Simulation summary

- reaction Ru(acac)2(CO)* → Ru(acac)2* + CO* on Ru(10-15), acac: acetylacetonate: rev-vdW-DF2 breaking Ru-C bond distance at the TS 2.18 Å, imaginary frequency of the transition state (magnitude, rigid slab) 117 1/cm, total net Bader charge of the adsorbed species in the TS geometry -1.27 e, ZPE correction to Ea,fwd -0.01 eV